First-principles data

cubic Rb3TaTe4 [No. 217], biaxially strained by +3.6% in the (001) plane | DFT (r2SCAN) | volume: 46.4 Å³/atom
orthorhombic AuBiCs2 [No. 63] | DFT (r2SCAN) | volume: 44.7 Å³/atom